* As2AuCs4Cu [#12], under an applied pressure of 2 GPa: PET-OMat-S (machine-learned potential) cell volume per atom 33.3 Å³/atom